First-principles data

We ran GGA-PBEsol on Sn4Pb6S6Te3Se (space group Cm) and found that its mixing energy relative to Pb3Sn2S3Se2 and Pb3Sn2S3Te2 in the R3m structure is 3.365 meV atom⁻¹.